First-principles data

Task: estimate the transition-state theory on HSE06-D3(BJ)//r²SCAN+rVV10 result for the reaction RuCp2 → Ru(C5H5)* + C5H5* (RuCp2 = bis(cyclopentadienyl)ruthenium) on hydroxylated monoclinic HfO2(-111), with 2.3 terminal OH and 2.3 bridging OH per nm² (1.31 nm² cell, gas at 10 Pa) (remark: r2SCAN+rVV10 missed its lab check on sticking probabilities; the adsorbed and transition states count from slightly different forms of the surface; the product can fall back, so it assumes a further step that takes 1 s; with estimated vibrations).
Answer: log₁₀ of the net reaction rate per surface site (s⁻¹) at 150 °C, side reactions ignored -20.0, log₁₀ of the net reaction rate per surface site (s⁻¹) at 250 °C, side reactions ignored -18.6, log₁₀ of the net reaction rate per surface site (s⁻¹) at 350 °C, side reactions ignored -17.7 and log₁₀ of the net reaction rate per surface site (s⁻¹) at 450 °C, side reactions ignored -17.0

Task: estimate the optB88-vdW//r²SCAN+rVV10 result for the reaction [C6H6N]* + Hf(MeCp)2Me2 → Me* + [C6H6N]Hf(MeCp)2Me* (Hf(MeCp)2Me2 = dimethylbis(methylcyclopentadienyl)hafnium) at a full inhibitor layer of aniline (bound by aniline → C6H6N* + ½ H2; 1.9 per nm²), less one molecule per cell, on Ru(0001) (clean surface) (1.57 nm² supercell) (remark: not checked against measurements; from a constrained structure, not a true saddle; the true top may be higher).
Answer: energy of the transition state with respect to the separated reactants -1.07 eV

Task: estimate the rev-vdW-DF2//r²SCAN+rVV10 result for the reaction [C6H6N]* + AlHMe2 → Me* + [C6H6N]AlHMe (AlHMe2 = hydridodimethylaluminium) at a full inhibitor layer of aniline (bound by aniline → C6H6N* + ½ H2; 5.4 per nm²) on Cu(111) (clean surface) (1.48 nm² supercell) (remark: not checked against measurements; a lower path may exist; an inhibitor lifts off the surface, over an unknown barrier; includes a rearrangement of the surface; its electronic state is in doubt; the top may be a constrained point on the way into the layer).
Answer: energy of the transition state with respect to the separated reactants 3.21 eV

Task: estimate the r²SCAN+rVV10 result for the reaction O-H* + Hf(MeCp)2Me(OMe) → O-Hf(MeCp)2(OMe)* + CH4 (Hf(MeCp)2Me(OMe) = methoxo(methyl)bis(methylcyclopentadienyl)hafnium) on dried amorphous SiO2, with strained, exposed Si and 1.4 free OH per nm² (1.45 nm² cell) (remark: one patch of a glass that a learned potential made; the slab has a lower form).
Answer: net Bader charge of the reacting O atom at the TS -1.51 e, net Bader charge of the reacting H atom at the TS 0.59 e, net Bader charge of the reacting Hf atom at the TS 2.33 e and net Bader charge of the reacting C atom at the TS -0.48 e

Task: estimate the transition-state theory on HSE06-D3(BJ)//r²SCAN+rVV10 result for tetrakis(dimethylamido)hafnium adsorbed on a full inhibitor layer of benzoic acid (bound by PhCOOH + NH2* → C7H5O2* + NH3; 4.3 per nm²) on amorphous Si3N4 with 4.3 NH2 and 4.3 NH per nm² (1.16 nm² cell, gas at 10 Pa) (remark: not checked against measurements; one patch of a glass that a learned potential made; the slab has a lower form; with estimated vibrations).
Answer: log10(θ) at adsorption-desorption equilibrium for the intact molecule, 250 °C, reactions ignored -8.4

Q: What does rev-vdW-DF2//r²SCAN+rVV10 give for the reaction Y(MeCp)3 → C18H20Y* + H* (by C-H scission, on the surface's metal atoms; Y(MeCp)3 = tris(methylcyclopentadienyl)yttrium) at a full inhibitor layer of butanethiol (bound by BuSH → C4H9S* + ½ H2; 5.6 per nm²) on bare TiN(100) (1.78 nm² cell) (remark: not checked against measurements; from a constrained structure, not a true saddle; the inhibitors move aside, over an unknown barrier; the reference layer relaxed to a lower form)?
A: The energy of the transition state with respect to the separated reactants is 5.16 eV and the E_TS(inhibited) − E_TS(uninhibited), each at its best site is 4.90 eV.

Q: What does transition-state theory on r²SCAN+rVV10 give for the reaction [C8H18O3P]H* + Hf(NMe2)4 → [C8H18O3P]Hf(NMe2)3* + HNMe2 (Hf(NMe2)4 = tetrakis(dimethylamido)hafnium) at a full inhibitor layer of octylphosphonic acid (bound by OctPO3H2 → PC8H18O3* + ½ H2; 5.4 per nm²) on W(110) (clean surface) (in-plane cell area 1.48 nm², pressure of the gas 10 Pa) (remark: not checked against measurements; from a constrained structure, not a true saddle; with estimated vibrations)?
A: The Arrhenius activation energy at 250 °C, relative to the adsorbed state is 8.50 eV, the log10 A (s⁻¹), reaction from the adsorbed state, 250 °C is 8.5, the base-10 logarithm of the unimolecular rate constant from the adsorbed state in s⁻¹ at 250 °C is -73.4 and the log10 of the reaction probability at 250 °C is -87.8.

Task: estimate the HSE06-D3(BJ)//r²SCAN+rVV10 result for the reaction Si-H* + Hf(NEtMe)4 → Si-NEtMe* + HfH(NEtMe)3 (Hf(NEtMe)4 = tetrakis(ethylmethylamido)hafnium) on H–Si(110) (every top-layer Si singly H-terminated) (1.25 nm² supercell) (remark: not checked against measurements).
Answer: E(separated products) − E(separated reactants) 0.57 eV

Task: estimate the transition-state theory on rev-vdW-DF2//r²SCAN+rVV10 result for the reaction O-H* + MoO2(acac)2 → O-MoO2(acac)* + Hacac (MoO2(acac)2 = bis(acetylacetonato)dioxomolybdenum) at a full inhibitor layer of aniline (bound by aniline + OH* → C6H6N* + H2O; 4.5 per nm²), less one molecule per cell, on a-Al2O3 (7.2 OH/nm²) (in-plane cell area 1.11 nm², pressure of the gas 10 Pa) (remark: not checked against measurements; a higher saddle may lie on the way; crowded by its periodic images; from a constrained structure, not a true saddle; one patch of a glass that a learned potential made; the slab has a lower form; the top may be a constrained point on the way into the layer; with estimated vibrations).
Answer: base-10 logarithm of the unimolecular rate constant from the adsorbed state in s⁻¹ at 250 °C -26.6

Task: estimate the transition-state theory on r²SCAN+rVV10 result for the reaction Ta(NtBu)(NMe2)3 → Ta(NtBu)(NMe2)2* + NMe2* (Ta(NtBu)(NMe2)3 = (tert-butylimido)tris(dimethylamido)tantalum) at a full inhibitor layer of aniline (bound by aniline → C6H6N* + ½ H2; 2.6 per nm²) on Mo(110) (clean surface) (in-plane cell area 1.54 nm², pressure of the gas 10 Pa) (remark: not checked against measurements; from a constrained structure, not a true saddle; the final products' energy is unknown; with estimated vibrations).
Answer: log₁₀ of the net reaction rate per surface site (s⁻¹) at 150 °C, side reactions ignored -39.0, log₁₀ of the net reaction rate per surface site (s⁻¹) at 250 °C, side reactions ignored -32.8 and log₁₀ of the net reaction rate per surface site (s⁻¹) at 350 °C, side reactions ignored -28.5

Task: estimate the transition-state theory on r²SCAN+rVV10 result for the reaction [C6H6N]* + Ru(tmm)(CO)3 → [C6H6N]Ru(tmm)(CO)2* + CO (Ru(tmm)(CO)3 = tricarbonyl(trimethylenemethane)ruthenium) at a full inhibitor layer of aniline (bound by aniline + OH* → C6H6N* + H2O; 3.8 per nm²) on disordered RuO2 layer on Ru(0001), with 3.8 OH per nm² (a model of ruthenium's native oxide) (1.57 nm² cell, gas at 10 Pa) (remark: not checked against measurements; from a constrained structure, not a true saddle; one patch of a glass that a learned potential made; with estimated vibrations).
Answer: log10 A (s⁻¹), reaction from the adsorbed state, 250 °C 12.8

Task: estimate the transition-state theory on r²SCAN+rVV10 result for bis(ethylcyclopentadienyl)ruthenium adsorbed on a full inhibitor layer of butanethiol (bound by BuSH → C4H9S* + ½ H2; 6.5 per nm²), less one molecule per cell, on pristine NiAl(110) (0.92 nm² supercell) (remark: not checked against measurements; the reference layer relaxed to a lower form; with estimated vibrations).
Answer: Arrhenius activation energy of molecular desorption at 250 °C 0.65 eV, log10 of the pre-exponential factor for molecular desorption in s⁻¹ at 250 °C 18.2, base-10 logarithm of the rate constant for desorption of the intact molecule in s⁻¹ at 150 °C 10.5, base-10 logarithm of the rate constant for desorption of the intact molecule in s⁻¹ at 250 °C 12.0 and base-10 logarithm of the rate constant for desorption of the intact molecule in s⁻¹ at 350 °C 13.0

Task: estimate the transition-state theory on rev-vdW-DF2//r²SCAN+rVV10 result for the reaction [C5H5N]* + Ru(tmm)(CO)3 → [C5H5N]Ru(tmm)(CO)2* + CO (Ru(tmm)(CO)3 = tricarbonyl(trimethylenemethane)ruthenium) at a full inhibitor layer of pyridine (bound by pyridine → C5H4N* + H*; 2.0 per nm²) on OH-terminated a-MoO3 (4.1 OH/nm²) as a model for molybdenum native oxide (in-plane cell area 1.46 nm², pressure of the gas 10 Pa) (remark: not checked against measurements; a structure isn't fully relaxed; from a constrained structure, not a true saddle; one patch of a glass that a learned potential made; with estimated vibrations).
Answer: base-10 logarithm of the unimolecular rate constant from the adsorbed state in s⁻¹ at 250 °C -8.9

Q: What does rev-vdW-DF2//r²SCAN+rVV10 give for the reaction Ru(EtCp)2 → Ru(EtCp)* + EtCp* (Ru(EtCp)2 = bis(ethylcyclopentadienyl)ruthenium) at a full inhibitor layer of (dimethylamino)trimethylsilane (bound by SiMe3(NMe2) → SiC5H14N* + ½ H2; 1.9 per nm²), less one molecule per cell, on Ir(111) (clean surface) (1.59 nm² supercell) (remark: not checked against measurements)?
A: The E(adsorbed products) − E(separated reactants) is -1.50 eV.